DFT results

At the GFN1-xTB (tight binding) level, Ge4 Si3 Sn1 (P3m1, trigonal) ((0001)-plane biaxial strain: +2.4%) shows a strain energy of 11.78 meV per atom and a mean in-plane stress σ_∥ (positive = tensile) of 3.084 GPa.
According to PET-MAD-S 1.6 (machine-learned potential), S7 Se1 Sn4 (R3m, rhombohedral) (+1.5% [11̄00] uniaxial strain) has a strain energy of 1.187 meV per atom and a uniaxial tensile stress (negative in compression) of 1.038 GPa.
At the DFT (PBE) level, As2 In6 P3 Sb1 (P31m, trigonal) ((0001)-plane biaxial strain: +1%) shows a strain energy of 1.951 meV per atom and a mean in-plane stress σ_∥ (positive = tensile) of 1.057 GPa.
At the MACE-MPA-0+D3(BJ) (machine-learned potential) level, Al2 As1 P1 (Cm, monoclinic) (-0.5% [100] uniaxial strain) shows a strain energy of 0.223 meV per atom and a uniaxial tensile stress (negative in compression) of -0.671 GPa.
At the SevenNet-0 (machine-learned potential) level, NbWV₂O₈ (niobium tungsten vanadium oxide) (Cmm2, orthorhombic) (+2.4% (100) biaxial strain, out-of-plane dimension fixed) (remark: doubtful: it relaxed to a cell whose proportions differ from the given one's by over 8%) shows a strain energy of 19.15 meV per atom and a mean in-plane stress σ_∥ (positive = tensile) of 10.40 GPa.
At the MACE-MPA-0 (machine-learned potential) level, Ge1 Sc2 Se1 Te3 (Imm2, orthorhombic) (+0.75% [001] uniaxial strain) shows a strain energy of 0.212 meV per atom and a uniaxial tensile stress (negative in compression) of 0.345 GPa.
According to DFT-LDA, GaAlO₃ (gallium aluminum oxide) (R3c, rhombohedral) (+1% (0001) biaxial strain, out-of-plane dimension fixed) (remark: doubtful) has a strain energy of 3.137 meV per atom.
At the PET-MAD-S 1.6 (machine-learned potential) level, a 2D slab of PbSnS₂ (lead tin sulfide) (strained -0.75% along both in-plane axes) shows a strain energy of 0.780 meV per atom and a mean in-plane stress (σ_xx + σ_yy)/2 (negative in compression) of -0.381 N/m.